Fe4NiZnO8 (F-43m, #216) by r²SCAN+U → magnetic moment per atom 1.29 μB per atom [lab value: Zn0.5Ni0.5Fe2O4 (alloy, spinel, Fd-3m): saturation moment per atom 0.714 μB (low temperature)]
Ni2V3Si (Fd-3m, #227) by r2SCAN → magnetic moment per atom 0.84 μB per atom
Bi2GeSe5 (Pnma, #62) by r²SCAN+rVV10 → magnetic moment per atom 0.00 μB per atom
PbCo (P63/mmc, #194) by r2SCAN (remark: the magnetic order is undecided) → magnetic moment per atom 0.00 μB per atom
orthorhombic lutetium nickelate by r²SCAN+U → magnetic moment per atom 0.20 μB per atom
Y3In5S12 (P2/c) by r2SCAN → magnetic moment per atom 0.00 μB per atom
Pt2CoMo (P21/m, #11) by r2SCAN → magnetic moment per atom 0.00 μB per atom
TlCs3I4 (R-3m, #166) by r²SCAN+rVV10 → magnetic moment per atom 0.00 μB per atom
InSi (F-43m, #216) by r2SCAN → magnetic moment per atom 0.00 μB per atom
FeThN2 (P4/mmm) by r2SCAN → magnetic moment per atom 0.68 μB per atom
Au3Sc2P4 (R-3m, #166) by r²SCAN+rVV10 → magnetic moment per atom 0.00 μB per atom
TiFeMn3N4 (Cmm2, #35) by r2SCAN (remark: the magnetic order is undecided) → magnetic moment per atom 0.00 μB per atom
LaBiO2 (Cccm) by r2SCAN → magnetic moment per atom 0.00 μB per atom
MnScN2 (P21/c) by HSE06 → magnetic moment per atom 0.00 μB per atom
Sn3Hf4PtNi4Ac4Sb2F10 (P3m1, #156) by HSE06 → magnetic moment per atom 0.00 μB per atom
MnNb4Te4 (Ibam) by r²SCAN+rVV10 → magnetic moment per atom 0.00 μB per atom
FeYSi (Pnma, #62) by PBEsol (remark: the magnetic order is undecided) → magnetic moment per atom 0.00 μB per atom
AsTeO4Br (P21/m, #11) by r²SCAN+rVV10 → magnetic moment per atom 0.00 μB per atom
In2PdGeTe5 (P21/m, #11) by r²SCAN+rVV10 → magnetic moment per atom 0.00 μB per atom
Cu2NiWS6 (P2/c) by r²SCAN+rVV10 → magnetic moment per atom 0.00 μB per atom
V2K3O6 (Cmmm, #65) by HSE06 → magnetic moment per atom 0.00 μB per atom
GaHgTe2I (Cm, #8) by r²SCAN+rVV10 → magnetic moment per atom 0.00 μB per atom
Na2SrSi4 (I-42m) by r2SCAN → magnetic moment per atom 0.00 μB per atom
W9C (C2/m, #12) by r2SCAN → magnetic moment per atom 0.00 μB per atom
GeIr2O7 (C2221) by r²SCAN+rVV10 (remark: the magnetic order is undecided) → magnetic moment per atom 0.06 μB per atom
ScSnNbO6 (Pbca) by r2SCAN → magnetic moment per atom 0.00 μB per atom
Mn6HfGe6 (P6/mmm, #191) by r2SCAN → magnetic moment per atom 0.00 μB per atom
GeRu2O5 (Cmc21, #36) by r2SCAN → magnetic moment per atom 0.03 μB per atom
Ta3Fe2Si (P2/m) by r2SCAN → magnetic moment per atom 0.00 μB per atom
HfO(NO3)2 (hafnium(IV) oxynitrate) (R-3, #148) by r²SCAN+rVV10 → magnetic moment per atom 0.00 μB per atom
Sn3O4 (P42/mbc) by r²SCAN+rVV10 → magnetic moment per atom 0.00 μB per atom
Ru2SrSi (Cmcm, #63) by r2SCAN → magnetic moment per atom 0.00 μB per atom